Computed values

crystal, symmetry, case, functional, remark, net magnetic moment [μB per atom], experiment
DyIrSi3, I4mm, -, HSE12s, -, 0.99, -
hexagonal Mn3Ge, P63/mmc, -1.2% biaxial strain in the (11-20) plane, DFT (r2SCAN), -, 2.54, "unstrained Mn3Ge (D0_22, I4/mmm): saturation moment per atom 0.23 μB (298 K, composition Mn3.4Ge)"
B1 chromium monocarbide, -, -, hybrid DFT (HSE06), -, 1.00, -
MgNiPtZn, F-43m, cell parameters taken from MgIrPtZn, DFT-PBEsol, -, 0.00, -
gamma′-tetranickel nitride, -, +1.2% (001) biaxial strain, MS-B86bl, "doubtful: the cells may be in different spin or electronic states, so their differences needn't come from the stated change", 0.35, -
MnCoNi4, Pmm2, at 20 GPa, PBEsol+SOC, -, 0.97, -
CaFe2Si2, I4/mmm, "+2% uniaxial strain along [100], other dimensions held", hybrid DFT (HSE06), -, 1.13, -
Cu2CdVS2Se2, Fmm2, on the lattice of Cu2CdSnS2Se2, MS-PBEl, -, 0.12, -
TaNi2Cu, I-4m2, cell parameters taken from ZrNi2Cu, HSE12s, -, 0.19, -
Fe2CoMn2Ni, P4mm, -, hybrid DFT (HSE06), doubtful: it relaxed to a cell whose proportions differ from the given one's by over 8%, 2.82, -
NiPt5Rh2, I4/mmm, -, DFT (r2SCAN), -, 0.37, -
ZrIr2Fe, P4/mmm, -, optB88-vdW, -, 0.40, -
D03 Fe3Ga, Fm-3m, -, DFT-PBEsol, -, 1.49, -
Mn2CSb, P6_3/mmc, cell parameters taken from Nb2CSb, r2SCAN+SOC, -, 1.77, -
NbCoPdSi2, I-4m2, -, HSE12, -, 0.42, -
Y2Co2Te, P-6m2, -, DFT (LDA), -, 0.10, -